First-principles data

formula	symmetry	system	method	result
AuBaO2	C2/m	(001) surface plane	DFT-r2SCAN	surface energy 0.68 J/m2
Mo12Sc7PtO48	P1	-	DFT-r2SCAN	density 3.29 g/cm³; energy above competing phases 19 meV/atom; cohesive energy 6.02 eV/atom
Al4NiZnO8	R3m	-	DFT-r2SCAN	net magnetic moment 0.00 μB/atom
Sb2S	P-3m1	-	r2SCAN+rVV10	bulk modulus 36 GPa
CoB	Pnma	-	r2SCAN, harmonic	lowest optical phonon at Γ (negative if imaginary) by r2SCAN 202 cm⁻¹; highest phonon at Γ without the LO shift by r2SCAN 735 cm⁻¹; lowest phonon among the waves that double the cell (negative if imaginary) by r2SCAN 137 cm⁻¹; most imaginary phonon (negative, or 0 if there is none) by r2SCAN 0 cm⁻¹; top of the phonon spectrum by r2SCAN 789 cm⁻¹; mean phonon frequency by r2SCAN 418 cm⁻¹
Fe7Al(PO4)8	P1	-	r2SCAN+U	bulk modulus 7 GPa
Sc3MoN4	I-43m	(100) surface	r2SCAN+rVV10	surface energy 1.66 J/m2
Al5GaFe10	I422	-	DFT-r2SCAN	density 6.27 g/cm³; energy above competing phases 133 meV/atom; cohesive energy 4.30 eV/atom; states at Fermi level 0.45 per eV per atom